First-principles data

## MoO2(C2H4)Br* → MoO2Br* + C2H4* on Mo(110)
harmonic transition-state theory on optB88-vdW//rev-vdW-DF2 results
remark: the same calculation in rev-vdW-DF2 missed its lab check on barriers
log10 kf(200 °C) in s⁻¹: 8.9
log10 kf(300 °C) in s⁻¹: 9.7
log10 kf(400 °C) in s⁻¹: 10.3
log10 of the reverse rate constant in s⁻¹ at 300 °C, per site at unit coverages: 7.1

## Ti(0001) with 0.8 Br/nm² on the terrace, etch step *TiBr2 + *Br → TiBr3(g) (the Ti is an adatom, and takes Br from the terrace), 1.19 nm² slab cell
r2SCAN+rVV10 results
remark: not checked against measurements; other bonds change too; r2SCAN+rVV10's magnetism here may be an artefact; the open-shell product is less sure
energy of reaction with the products at infinite separation: 5.24 eV
product desorption energy: 5.09 eV
desorption energy of the gaseous product from its lowest adsorbed form found: 4.91 eV